{"formula": "hexagonal PbAgY", "sg": "P-62m, No. 189", "xc": "r2SCAN", "volume [Å³ per atom]": 24.6}
{"formula": "monoclinic AgKBr2", "sg": "P2/m, No. 10", "xc": "r²SCAN+rVV10", "volume [Å³ per atom]": 32.5}
{"formula": "NdNi2Sb2", "sg": "P4/nmm", "xc": "r2SCAN", "volume [Å³ per atom]": 19.8}
{"formula": "monoclinic Cu2GeS3", "xc": "HSE06+D3", "volume [Å³ per atom]": 17.8}